Calculated properties

Q: What does DFT-r2SCAN give for trigonal bismuth vanadium tetraoxide [P3₂21, #154]?
A: The mass per unit volume is 5.07 g/cc and the atomization energy per atom is 5.13 eV/atom.
When BiVO4 (pucherite, Pbcn) is measured, the density is 6.63 g/cm³ (calculated from unit cell, X-ray).